DFT results

With MACE-MPA-0 (machine-learned potential), we obtain for Ca₃SiO₅ (C3S) in P4̄3m (remark: without LO-TO splitting) a highest phonon wavenumber at q = 0 (without LO–TO splitting) of 894 cm⁻¹.
With PET-OMat-S (machine-learned potential), we obtain for Pb₄AsI₅ in C2/m a bulk modulus B0 of 12 GPa.
Calculations on Hf₄InGaC₂ (hafnium indium gallium carbide) in P6̄m2 with LDA yield a volume per atom of 16.2 Å3/atom.
Calculations on intermetallic NbZn in P2₁/m with r²SCAN yield a ΔEf of -0.07 eV atom⁻¹.
With HSEsol, we obtain for In3GaAs4 in P-4m2 a volume per atom of 26.2 Å3/atom.
Calculations on Pt₃STe₃Se₂ in R3 with optB88-vdW yield a ΔEf of -0.33 eV atom⁻¹.
With PET-OMat-S (machine-learned potential), we obtain for intermetallic V₃Mo₃Au₂ in R32 a bulk modulus B0 of 213 GPa.
With MACE-MPA-0 (machine-learned potential), we obtain for BeMg3O4 in I-42m an elastic constant C44 of 97.43 GPa, a Hill-averaged Poisson ratio of 0.298, a longitudinal wave velocity of the polycrystalline aggregate of 8.732 km s⁻¹, a transverse acoustic velocity vT in polycrystalline form of 4.681 km s⁻¹ and an elastic Debye temperature θD of 704.6 K.
With HSE, we obtain for intermetallic BaMgAu₂Zn in I4̄m2 an electronic density of states near the Fermi level (within about 0.2 eV) of 0.382 states/eV per atom.
With GGA-PBEsol, we obtain for intermetallic TaNb₂MoCo₂ in Fmm2 a ρ(300 K) of 59.2 uOhm cm.
With MACE-MPA-0 (machine-learned potential), we obtain for AgBi3O6 in P2/m a volume per atom of 16.0 Å3/atom.
Calculations on Ti2NbAl5 in Pmmm with HSE12s yield a volume per atom of 15.9 Å3/atom.
With r²SCAN, we obtain for intermetallic Pd₂In₃ in P3̄m1 (+2.4% uniaxial strain along [0001], other dimensions held) an avg. NN distance rNN of 2.785 angstrom and a d_max from In to its first coordination shell of 3.317 angstrom.
Calculations on MgZnCuInS₄ in I4̄ (+2.25% shear strain between [001] and [110]) with HSE yield a computed bandgap of 2.22 eV.
Calculations on Cs2SrCdCl6 in Fm-3m (+1.6% biaxial strain in the (110) plane) with GGA-PBEsol yield a volume per atom of 32.0 Å3/atom.
With GGA-PBEsol, we obtain for KNa₂Au₃SbP in R3m a volume per atom of 24.3 Å3/atom.
With HSE, we obtain for intermetallic ZrRu₂Sn in Fm3̄m (-1% biaxial strain in the (001) plane) a volume per atom of 16.2 Å3/atom.
With B3LYP, we obtain for KNaMg2Bi2 in P4mm a computed bandgap of 1.09 eV.
Calculations on TiHf₂O₆ (titanium hafnium oxide) in P3̄1m with TM yield a volume per atom of 11.5 Å3/atom.
Calculations on GeSbTe₃ in R3m (-2.4% uniaxial strain along [1-100]) with r²SCAN+rVV10 yield a lowest q = 0 optical phonon frequency ν_opt (minus sign if imaginary) of 40.07 cm⁻¹.
With r²SCAN+D3(BJ), we obtain for SiH₃Cl (silyl chloride) in Cmc2₁ (at 4 GPa) (remark: without LO-TO splitting) a highest phonon wavenumber at q = 0 (without LO–TO splitting) of 2378 cm⁻¹.
With GGA-PBEsol, we obtain for Li2LaBiSe2S2 in P2/m a computed bandgap of 1.29 eV.
Calculations on Cs3TeO4F in P-43m with r²SCAN+D4 yield a lowest q = 0 optical phonon frequency ν_opt (minus sign if imaginary) of 18.25 cm⁻¹, an ε∞ (isotropic average) of 2.476, a directionally averaged long-wavelength refractive index of 1.573 and a birefringence (ne − no) of 0.000.
Calculations on CrCdAlF₆ (chromium cadmium aluminum fluoride) in P312 with r²SCAN (remark: doubtful: two programs disagree under PBEsol) yield a computed bandgap of 1.92 eV.